Computed values

Ga2O3 in the amorphous phase, Ga atom (neighbours O at 1.78, 1.86, 1.87 and 1.89 Å; nearest metal Ga at 3.14 Å; 6.7 Å from the defect) at an O vacancy holding one H (charge 0; as H on metal; the missing O was bonded to 3 Ga; nearest metals Ga at 1.7 Å, Ga at 1.8 Å, Ga at 2.4 Å, Ga at 3.0 Å and Ga at 3.2 Å); r²SCAN (remark: a learned potential made the glass; this form is never the stable one in HSE06); net s spin on the atom (in its PAW sphere): 0.002 electrons; net p spin on the atom (in its PAW sphere): 0.003 electrons; net d spin on the atom (in its PAW sphere): 0.002 electrons
the gas-phase reaction Co(Me-amd)2 → Co(Me-amd) + Me-amd, Me-amd: N,N'-dimethylacetamidinato; a collision-limit estimate on ωB97M-V//PBE0-D3(BJ) (remark: not checked against measurements; a ground state's spin is unsure); log10 of an upper bound on the high-pressure rate constant in s⁻¹ (200 °C): -24.3; log10 of an upper bound on the high-pressure rate constant in s⁻¹ (300 °C): -16.6; log10 of an upper bound on the high-pressure rate constant in s⁻¹ (400 °C): -11.2